DFT results

r²SCAN+rVV10 run on BaF6Sn (R-3) finished: density = 5.41 g/cm³, energy above competing phases = -121 meV/atom, cohesive energy = 4.80 eV/atom
Boltzmann equation in PET-MAD, on a structure that the potential relaxed and DFT didn't run on C2CdMgO6 (P-1), temperature: 300 finished: mean lattice thermal conductivity at 300 K by the Boltzmann equation in a learned potential = 3.05 W/(m K), lattice thermal conductivity in its best direction at 300 K by the Boltzmann equation in a learned potential = 3.33 W/(m K), lattice thermal conductivity in its worst direction at 300 K by the Boltzmann equation in a learned potential = 2.73 W/(m K), ratio of the best direction's lattice thermal conductivity to the worst's at 300 K by the Boltzmann equation in a learned potential = 1.22, mean lattice thermal conductivity with one isotope of each element at 300 K by the Boltzmann equation in a learned potential = 3.08 W/(m K), mean width of the phonons, as a share of their frequency, at 300 K by the Boltzmann equation in a learned potential = 2.1 %
isotropic Eliashberg theory in PBEsol run on BaPPd (P213) finished: superconducting temperature by isotropic Eliashberg theory = 0.0 K
DFT-r2SCAN run on Al2Mg3PdZn3 (P-62m) finished: energy of formation = -0.17 eV/atom
DFT-r2SCAN run on 1T-S2Ta (P-3m1) finished: width of the hyperbolic range of photon energy = 0.50 eV, chroma C* = 24, lightness L* = 70, redness a* = -3, yellowness b* = 24, least plasma energy over polarisations = 1.44 eV
the Bethe-Salpeter equation (on r²SCAN's bands) run on rock salt BaO, gap: HSE06 finished: binding energy of the lowest singlet exciton by the Bethe-Salpeter equation = 0.354 eV, height of the first bright exciton above the lowest singlet = 202 meV, separation of the lowest singlet from the first that isn't dark = 202 meV, height of the lowest singlet exciton above the lowest triplet = 19.7 meV; vs expt.: exciton binding energy = 56 meV
r²SCAN+rVV10 run on AcHMgSn (P4/nmm) finished: net moment = 0.00 μB/atom
r²SCAN+rVV10 run on RuSc2Si2 (C2/m) finished: spin polarisation of the current, negative for the minority spin = 0.0 %, root-mean-square Fermi velocity = 2.17 10⁵ m/s, lowest plasma frequency of any direction = 1.64 eV, resistivity times mean free path = 29.2 10⁻¹⁶ Ω m², resistivity times mean free path, along the best axis = 20.8 10⁻¹⁶ Ω m², resistivity times mean free path, along the worst axis = 44.5 10⁻¹⁶ Ω m²